CsYHgSe3 (Cmcm), (110) surface, 8.1 Å film | r2SCAN | ⟨dNN⟩ 2.806 angstrom | vertical distance between the film's topmost and bottommost nuclei 7.675 angstrom | minimum atomic pair distance r_min 2.466 angstrom
Nb2TaSe6 (C2/m), two-dimensional crystal, 1 layer | PBE+D3(BJ) | ⟨dNN⟩ 2.577 angstrom | thickness excluding van der Waals radii 3.504 angstrom | a 3.440 angstrom | cell length b 17.91 angstrom
hexagonal TaSi2, (0001) surface, 4.4 Å film | PBE | ⟨dNN⟩ 2.574 angstrom | vertical distance between the film's topmost and bottommost nuclei 2.404 angstrom | minimum atomic pair distance r_min 2.574 angstrom
TiSTe (P3m1), two-dimensional crystal, 1 layer | PBE+D3(BJ) | ⟨dNN⟩ 2.525 angstrom | thickness excluding van der Waals radii 3.160 angstrom | a 3.529 angstrom
half-Heusler PtTiGe (F-43m), (110) surface, 6.3 Å film | PBEsol | ⟨dNN⟩ 2.508 angstrom | vertical distance between the film's topmost and bottommost nuclei 4.273 angstrom | minimum atomic pair distance r_min 2.467 angstrom
TiTaSi2 (Pmc21), (010) surface, 14.9 Å film | PBEsol | ⟨dNN⟩ 2.463 angstrom | vertical distance between the film's topmost and bottommost nuclei 14.06 angstrom | minimum atomic pair distance r_min 2.366 angstrom
NbTa2C3 (P-3m1), (10-10) surface, 13.7 Å film | PBE | ⟨dNN⟩ 2.141 angstrom | vertical distance between the film's topmost and bottommost nuclei 12.47 angstrom | minimum atomic pair distance r_min 2.010 angstrom
YScInN3 (P3m1), (11-20) surface, 10.1 Å film | PBE | ⟨dNN⟩ 2.184 angstrom | vertical distance between the film's topmost and bottommost nuclei 8.594 angstrom | minimum atomic pair distance r_min 2.047 angstrom
ZrHf2Se4Te2 (C2/m), two-dimensional crystal, 1 layer | PBE+D3(BJ) | ⟨dNN⟩ 2.713 angstrom | thickness excluding van der Waals radii 3.645 angstrom | a 3.792 angstrom | cell length b 19.76 angstrom
ordered Zr0.5Ti0.5Si (P21/m), (010) surface, 5.5 Å film | PBEsol | ⟨dNN⟩ 2.488 angstrom | vertical distance between the film's topmost and bottommost nuclei 3.897 angstrom | minimum atomic pair distance r_min 2.373 angstrom
ordered CuSe0.5Te0.5 (Pmm2), two-dimensional crystal, 3 layers | PBE+D3(BJ) | ⟨dNN⟩ 2.482 angstrom | thickness excluding van der Waals radii 16.67 angstrom | average interlayer spacing 6.468 angstrom
güggenite (Cu2MgO3), (100) surface, 6.1 Å film | PBE | ⟨dNN⟩ 1.902 angstrom | vertical distance between the film's topmost and bottommost nuclei 4.151 angstrom | minimum atomic pair distance r_min 1.836 angstrom
SnHfSe2Te2 (P2/m), two-dimensional crystal, 1 layer | rVV10 | ⟨dNN⟩ 2.823 angstrom | thickness excluding van der Waals radii 3.767 angstrom | a 3.837 angstrom | cell length b 7.168 angstrom
SnVSe4 (C2/m), two-dimensional crystal, 1 layer | PBE+D3(BJ) | ⟨dNN⟩ 2.545 angstrom | thickness excluding van der Waals radii 3.160 angstrom | a 3.501 angstrom | cell length b 6.592 angstrom
MnP-type PdGe (Pnma), (001) surface, 12.4 Å film | PBEsol | ⟨dNN⟩ 2.485 angstrom | vertical distance between the film's topmost and bottommost nuclei 11.24 angstrom | minimum atomic pair distance r_min 2.472 angstrom
InTe (P63/mmc), two-dimensional crystal, 3 layers | PBE+D3(BJ) | ⟨dNN⟩ 2.825 angstrom | thickness excluding van der Waals radii 23.15 angstrom | average interlayer spacing 8.772 angstrom
AlGaNP (P3m1), (11-20) surface, 3.5 Å film | LDA | ⟨dNN⟩ 1.964 angstrom | vertical distance between the film's topmost and bottommost nuclei 2.747 angstrom | minimum atomic pair distance r_min 1.766 angstrom
W3NbS8 (Cm), two-dimensional crystal, 1 layer | PBE+D3(BJ) | ⟨dNN⟩ 2.413 angstrom | thickness excluding van der Waals radii 3.151 angstrom | a 3.207 angstrom | cell length b 11.12 angstrom
RuCoAl2 (Fm-3m), (110) surface, 4.1 Å film | PBEsol | ⟨dNN⟩ 2.519 angstrom | vertical distance between the film's topmost and bottommost nuclei 2.444 angstrom | minimum atomic pair distance r_min 2.513 angstrom
rock-salt GdSb, (001) surface, 12.2 Å film | LDA | ⟨dNN⟩ 3.030 angstrom | vertical distance between the film's topmost and bottommost nuclei 9.377 angstrom | minimum atomic pair distance r_min 2.999 angstrom
zinc-blende ZnSe (F-43m), (110) surface, 4.1 Å film | PBE | ⟨dNN⟩ 2.396 angstrom | vertical distance between the film's topmost and bottommost nuclei 2.398 angstrom | minimum atomic pair distance r_min 2.396 angstrom
ZnAl3 (Pm-3m), (111) surface, 7.0 Å film | PBE | ⟨dNN⟩ 2.837 angstrom | vertical distance between the film's topmost and bottommost nuclei 4.649 angstrom | minimum atomic pair distance r_min 2.830 angstrom
ordered BaGe0.5Si0.5, (010) slab, about 8 Å thick (on the ordered crystal's own axes), with Sb for the outermost Si | PBEsol | ⟨dNN⟩ 2.996 angstrom | thickness excluding van der Waals radii 5.497 angstrom | distance from a substituted site to the nearest host atom in the film 2.675 angstrom
thortveitite-type Lu2Si2O7, (110) surface, 5.3 Å film | PBEsol | ⟨dNN⟩ 1.734 angstrom | vertical distance between the film's topmost and bottommost nuclei 4.125 angstrom | minimum atomic pair distance r_min 1.630 angstrom
Cs2AgCuO2 (C2/m), (010) surface, 11.8 Å film | PBE | ⟨dNN⟩ 2.234 angstrom | vertical distance between the film's topmost and bottommost nuclei 8.951 angstrom | minimum atomic pair distance r_min 1.829 angstrom
Ti2C (R-3m), (11-20) surface, 7.7 Å film | PBE | ⟨dNN⟩ 2.063 angstrom | vertical distance between the film's topmost and bottommost nuclei 6.124 angstrom | minimum atomic pair distance r_min 2.013 angstrom
ordered Ga0.25Al0.75N (R-3m), (11-20) surface, 7.3 Å film | PBE | ⟨dNN⟩ 1.975 angstrom | vertical distance between the film's topmost and bottommost nuclei 5.885 angstrom | minimum atomic pair distance r_min 1.923 angstrom
ordered NiGe0.5Si0.5, (001) slab, about 12 Å thick (on the ordered crystal's own axes), with Ti for the outermost Ge | PBE | ⟨dNN⟩ 2.314 angstrom | thickness excluding van der Waals radii 9.490 angstrom | distance from a substituted site to the nearest host atom in the film 2.351 angstrom
MnP-type IrSi (Pnma), (001) surface, 9.5 Å film | PBE | ⟨dNN⟩ 2.397 angstrom | vertical distance between the film's topmost and bottommost nuclei 8.264 angstrom | minimum atomic pair distance r_min 2.387 angstrom
CuFeSe2 (P3m1), (11-20) surface, 5.9 Å film | PBE | ⟨dNN⟩ 2.340 angstrom | vertical distance between the film's topmost and bottommost nuclei 4.556 angstrom | minimum atomic pair distance r_min 2.323 angstrom
ordered InTe0.5Se0.5 (P63mc), two-dimensional crystal, 3 layers | r²SCAN+D3(BJ) | ⟨dNN⟩ 2.741 angstrom | thickness excluding van der Waals radii 22.87 angstrom | average interlayer spacing 8.723 angstrom
HfSi, (100) slab, about 10 Å thick, with Pt for the outermost Hf | PBEsol | ⟨dNN⟩ 2.507 angstrom | thickness excluding van der Waals radii 7.872 angstrom | distance from a substituted site to the nearest host atom in the film 2.396 angstrom